Calculations on the monoclinic Nb₂Te₃ (010) surface (P2₁/m) (5.4 Å thin film) with r²SCAN yield a surface energy σ of 0.50 J m-2. Calculations on Si substituting for Ga (site 2 of 6) in Ga6As5Sb (P3m1) (1 in 18) with GGA-PBEsol yield a computed energy separation between the highest filled and lowest empty states of 0.000 eV.